At the r²SCAN level, AlMgLiH6 [No. 102] shows a nearest neighbours (Al–H) of 1.73 Å, a nearest neighbours (Li–H) of 1.91 Å and a nearest neighbours (Mg–H) of 1.91 Å.
At the r2SCAN+U level, FeMgO3 [No. 62] shows a nearest neighbours (Fe–O) of 1.91 Å and a nearest neighbours (Mg–O) of 2.05 Å.
At the r2SCAN+rVV10 level, NbCs2Se2S [No. 12] shows a nearest neighbours (Nb–S) of 2.37 Å, a nearest neighbours (Nb–Se) of 2.40 Å and a nearest neighbours (Cs–Se) of 3.54 Å.
At the r2SCAN+rVV10 level, Cu2Lu3CsTe6 [No. 12] shows a nearest neighbours (Cu–Te) of 2.58 Å, a nearest neighbours (Lu–Cu) of 2.87 Å, a nearest neighbours (Lu–Te) of 2.97 Å and a nearest neighbours (Cs–Te) of 3.96 Å.
At the r²SCAN level, Ti2Ac3LiO9 [No. 164] shows a nearest neighbours (Ti–O) of 1.87 Å, a nearest neighbours (Li–O) of 2.05 Å and a nearest neighbours (Ac–O) of 2.78 Å.
According to r²SCAN, Y3Pd20Ge6 [Fm-3m] has a nearest neighbours (Pd–Ge) of 2.45 Å and a nearest neighbours (Y–Pd) of 2.83 Å.
At the r²SCAN level, Ti5Ru [P63/mmc] shows a nearest neighbours (Ti–Ru) of 2.53 Å and a nearest neighbours (Ti–Ti) of 2.67 Å.
At the r²SCAN level, SbO(PO4) [Fddd] shows a nearest neighbours (P–O) of 1.53 Å and a nearest neighbours (Sb–O) of 1.89 Å.